Compound	Symmetry	Theory	Average imaginary part of the interband relative permittivity (800–2500 nm)
Rh2TiAl	I4/mmm, No. 139	DFT-r2SCAN	16
Ti3Fe5	P4/mmm, No. 123	DFT-r2SCAN	35
Sc3AgO	I4/mcm, No. 140	DFT-r2SCAN	23
Sr3Pd2As3	Cmcm, No. 63	r2SCAN+rVV10	6.1
GdPd	Cmcm, No. 63	DFT-r2SCAN	24
Y2ZnAl3	Fmmm	DFT-r2SCAN	22
Sr2Rh5Si4	Fmmm	DFT-r2SCAN	23
MnIrSi	P-62m, No. 189	DFT-r2SCAN	25